one O atom on free-standing graphene with a divacancy whose 4 rim atoms each carry one H
functional: HSE06-D3(BJ) on r2SCAN+rVV10 geometries
remark: barely checked against measurements; a lower state that displaces an atom of the sheet isn't counted
energy released on binding the free atom at its most stable site: 2.60 eV
energy relative to ½ O₂, at its deepest site: 0.08 eV
deepest-site energy with respect to the adsorbed atom on the undefected layer: -1.00 eV

magnesia (MgO) (space group Fm3̄m), fluorine–hydrogen complex (F_O–Hᵢ), charge +1, spin 1/2, about C3v symmetry, nucleus: Mg with 1 H at 2.00 Å and 6 O at 2.08 to 2.16 Å, 2.0 Å from the atom with the most spin
functional: DD-PBE0 on HSE06 geometries
remark: this charge is never the stable one; the isotropic part lacks core polarization
isotropic hyperfine constant a(²⁵Mg): 3.64 MHz
anisotropic ²⁵Mg hyperfine coupling constant b (A∥ = a + 2b): -0.22 MHz

Ga vacancy near the pseudomorphic Al₀.₅Ga₀.₅N/GaN(0001) interface, 3.6 Å into the GaN from interface 1, the Ga face, (0001), of GaN against Al0.5Ga0.5N, at a site bonded to 4 N, Fermi level at the VBM of GaN, against α-Ga
functional: DFT-r2SCAN
remark: one site in one model; a broken-symmetry spin state; not checked against measurements
formation energy, charge state +1: 7.39 eV

low-cristobalite SiO₂(101) carrying 4.9 single silanol (≡Si–OH) sites per nm², etch step (*O)3Si(CF3) + HCl(g) → (*O)3SiCl + CHF3(g) (HCl replacing CF3), 1.63 nm² cell
functional: r2SCAN+rVV10
remark: not checked against measurements
reactant adsorption energy (negative if bound): -0.42 eV

bare Cu(111) slab, surface Cu atom (bonded to 9 Cu, and to In of the adsorbate; 0.1 Å below the adsorbate-free surface's top heavy atom; one of 3 alike) beside intact adsorbed InCl3, coverage 1.14 per nm²
functional: r2SCAN on r2SCAN+rVV10 geometries
remark: at best metastable, as a reacted form is lower
Bader charge on Cu in the ground state: -0.06 e
Bader charge of Cu with the core hole (hole charge included): 0.44 e

the reaction AlClI3* → AlClI2* + I* on Al/Cu-terminated θ-CuAl2(101)
functional: RPBE//rev-vdW-DF2
remark: this method puts whole depositions too far uphill
surface reaction energy ΔE, each adsorbate in its own cell: -0.83 eV

Pca2₁ ZrO₂:N (3.12% anion-site substitution, 1.56% of O sites vacant for charge compensation), (111) film at +2% biaxial strain, Zr32O61N2 cell, lowest unconstrained path found for polarization reversal in 32 formula units
functional: DFT (LDA)
remark: not checked against measurements; its saddle is one of uniform reversal
switching barrier E_b: 14.3 meV per formula unit

hafnon (hafnium orthosilicate), phosphorus–yttrium complex (P_Si–Y_Hf), charge +1, spin 1/2, about Cs symmetry, nucleus: Y with 8 O at 2.19 to 2.48 Å, part of the defect, 2.48 Å from the atom with the most spin
functional: DD-PBE0 on HSE06 geometries
remark: the isotropic part lacks core polarization
⁸⁹Y isotropic hyperfine coupling constant: 2.58 MHz
⁸⁹Y uniaxial hyperfine constant (A∥ − a_iso)/2: 0.04 MHz

abstraction reaction TiBr₄ + GeH₃ → TiBr₃ + GeH₃Br in the gas phase
functional: ωB97M-V//ωB97X-D3(BJ)
remark: this method missed its lab check on transition metals' reaction enthalpies
H(products) − H(reactants) at 298 K: -73.5 kJ mol⁻¹
free enthalpy of reaction Δ_rG at 100 °C and 1 bar: -81.5 kJ mol⁻¹
free enthalpy of reaction Δ_rG at 200 °C and 1 bar: -83.8 kJ mol⁻¹
free enthalpy of reaction Δ_rG at 300 °C and 1 bar: -86.2 kJ mol⁻¹
free enthalpy of reaction Δ_rG at 400 °C and 1 bar: -88.5 kJ mol⁻¹

ZB gallium(III) arsenide, zinc–hydrogen complex (Zn_Ga–Hᵢ), charge 0, C3v symmetry, local vibrational mode: the 2nd highest of 2, a bend or wag of H across its bonds to As and Zn, 2-fold degenerate
functional: RPBE at r2SCAN's lattice
vibrational wavenumber in the harmonic approximation using a cell with 64 sites and a single k point: 360 cm^-1

adsorbed CH₃CCCHCCHCH on Co/Si-terminated CoSi₂(110)
functional: optB88-vdW//rev-vdW-DF2
remark: the same calculation in rev-vdW-DF2 missed its lab check
formation energy referenced to gas-phase CH₄ and H₂: 7.00 eV

reaction Ru(PhEt)(chd)(g) + 37/2 O2(g) → Ru(s) + 14 CO2(g) + 9 H2O(g), PhEt: ethylbenzene, chd: 1,3-cyclohexadiene
functional: RPBE//rev-vdW-DF2
remark: this method missed its lab check, putting depositions too far uphill
electronic reaction energy ΔE_r: -75.95 eV
free energy of reaction, ΔG_r, at 200 °C and a partial pressure of 1 bar for each gas: -77.67 eV
free energy of reaction, ΔG_r, at 300 °C and a partial pressure of 1 bar for each gas: -78.12 eV
free energy of reaction, ΔG_r, at 400 °C and a partial pressure of 1 bar for each gas: -78.58 eV

reaction SiH2I2* → SiH2I* + I* on Si-terminated IrSi(011) (axes b < a < c) precovered with 2.5 CH2CHCH2 per nm², 1.57 nm² cell
functional: r2SCAN+rVV10//rev-vdW-DF2
remark: the same calculation in rev-vdW-DF2 missed its lab check on clean surfaces' barriers; the saddle is mainly another motion than the bond's breaking
transition-state energy relative to the separately adsorbed products: 3.24 eV

CH₃CH₂CH₂C(ads) → CH₃CH₂CHC(ads) + H(ads) on the Ir(100) surface
functional: rev-vdW-DF2
remark: not checked against measurements
surface reaction energy ΔE, each adsorbate in its own cell: -0.10 eV

Mo(CH₂CHCHCH₂)₃(ads) → Mo(CH₂CHCHCH₂)₂(CH₂CHCCH₂)(ads) + H(ads) on the Mo(110) surface
functional: harmonic transition-state theory on optB88-vdW//rev-vdW-DF2
remark: the same calculation in rev-vdW-DF2 missed its lab check on barriers; the barrier may be far too high, as the path may not begin at the reactant's lowest pose
base-10 logarithm of the forward reaction rate constant in s⁻¹ at 200 °C: 5.8
base-10 logarithm of the forward reaction rate constant in s⁻¹ at 300 °C: 7.3
base-10 logarithm of the forward reaction rate constant in s⁻¹ at 400 °C: 8.3

slab model of the orthorhombic Pca21 ZrO₂ (011) surface (free-standing, 8 cation layers), polar axis c, bare
functional: r2SCAN+rVV10
remark: not checked against measurements; it may have no barrier to the lower form; only metastable
mean cation–anion bond length in cation layer 7 (numbered from the positively polarized face): 2.130 Å
mean cation–anion bond length in cation layer 8 (numbered from the positively polarized face): 2.090 Å

silicon-rich hydrogenated amorphous silicon nitride (SiN:H) with 13% H (modelled as Si52N56H16), reaction Si-H + HCl → Si-Cl + H2 of one molecule with one Si-H bond, at one 1.5 Å bond picked for a low transition state and for a low product, with the attacked Si bonded to 1 H, 2 N and 1 Si, and the leaving H to 1 Si, before the molecule comes
functional: r2SCAN+rVV10
remark: the glass is a bond-switching model
net atomic charge on the attacked Si (Bader): 2.15 e
leaving H Bader charge: -0.66 e

beta-gallia (space group C2/m), iron–germanium complex (Fe_Ga–Ge_Ga), in its lowest form at each charge
functional: DFT-HSE06
remark: the pair may not be bound; the supercell may bias an open shell's anisotropy; not checked against measurements
linear strain dependence of the formation energy under in-plane biaxial tension on (001), defect charge +2, Fermi level pinned at the valence band edge: 33 meV/%
dE^f/dε under [100] uniaxial tension, charge state +2, E_F = E_V: 32 meV/%

amorphous InGaZnO_x (In/Ga/Zn molar ratio 4/1/1), O atom (bonded to 1 In and 3 Zn; 2.76 Å from the defect) at an O vacancy (charge 0; the missing O was bonded to 3 In and 2 Zn; nearest metals In at 1.5 Å, In at 2.3 Å, In at 2.4 Å, Zn at 2.4 Å and Zn at 2.5 Å)
functional: DFT-r2SCAN
remark: not checked against measurements; a learned potential made the glass; with the core hole its sign may differ
ΔE_B(O 1s, initial state) with respect to the pristine-film O average: 0.05 eV
initial-state oxygen 1s core-electron binding energy minus that of the same atom without the defect: 0.29 eV

ferroelectric LiTaO3 (space group R3c), Fe on Li's site
functional: DFT-r2SCAN
number of unpaired electrons per defect of charge +4: 3
number of unpaired electrons per defect of charge +2: 5
number of unpaired electrons per defect of charge +1: 4
number of unpaired electrons per defect of charge 0: 3
number of unpaired electrons per defect of charge -1: 2
Fe local moment for q = +4 (PAW sphere): 2.48 Bohr magnetons

Si(111), with one Cl on each top Si atom, one impact of a neutral 25 eV Ar atom, incident along the normal, aimed at a point 0.1 Å from the highest Si atom, on a line that passes 0.10 Å from Cl 2.1 Å above the top and 0.10 Å from Si at the top, slab at 0 K, depths below the host's highest atom, negative above it
functional: r2SCAN molecular dynamics
remark: one trajectory, not a mean
ΔPE at 1.2 fs: -0.01 eV
ΔPE at 7.1 fs: 0.06 eV
ΔPE at 13 fs: 1.02 eV
ΔPE at 19.3 fs: 6.99 eV
ΔPE at 24.1 fs: 13.63 eV
ΔPE at 39.1 fs: 5.10 eV

bare amorphous HfO2, C atom (in C5H7O2; bonded to O and 2 C; one of 2 alike) of reacted acetylacetone (enol) (split into C5H7O2 (on Hf) and H (on O)), coverage 0.84 per nm²
functional: r2SCAN ΔSCF on r2SCAN+rVV10 geometries
remark: not checked against measurements; one small patch, and a learned potential made the glass; other products may be lower
initial-state part of the C 1s shift (relative to C bonded to O and 2 C in gaseous Hacac, C-O 1.25 Å, C-C 1.43 to 1.50 Å): 1.64 eV

an N dangling bond (backed by two Si) with added H near the interface of Si3N4 on the polar faces of Al0.25Ga0.75N, 5.4 Å into the amorphous Si3N4 from interface 1, the metal face, (0001), of Al0.25Ga0.75N against Si3N4
functional: DFT-r2SCAN
remark: one site in one model; shallow levels aren't counted; a lower structure may be missing; a form with H as a separate proton is probably lower; a stable charge may be missing
lowest-energy charge state with the Fermi level at the Al₀.₂₅Ga₀.₇₅N valence band edge: 1 e
thermodynamically stable charge state at E_F = E_CBM in Al₀.₂₅Ga₀.₇₅N: 0.00 e

a free-standing (100) film of 6 cation layers cut from polar orthorhombic (Pca21) Hf0.5Zr0.5O2, polar axis c, Hf and Zr in alternate planes, 1×2 cell, bare, doped with 2 Sm for Hf and 1 O vacancy per 51 Å² cell, dopants in the second cation layer at the face with the lower vacuum level before doping
functional: PBEsol on r2SCAN+rVV10 geometries
remark: not checked against measurements
Sm substitution energy, bixbyite-structure Sm₂O₃ consumed and monoclinic HfO₂ produced: 0.525 eV per Sm
doping-induced change in the vacuum-level step (face with the higher undoped vacuum level minus face with the lower): 0.49 eV